Calculations on the V_Si–He complex in palladium silicide (P-62m) (lowest-energy Si site, He coordinated to 9 Pd) with DFT (r2SCAN) yield a shortest He-Pd distance of 2.46 Å and a distance of He from the nearest ideal Si site (a vacated one) of 0.00 Å.